Simulation summary

We ran HSE06+BSE on BeCN2 in I-42d (+0.75% biaxial strain in the (001) plane) and found that its binding energy of the lowest direct exciton is 1.071 eV, its energy of the lowest bright exciton is 5.013 eV and its refractive index at 589 nm with excitons is 1.974.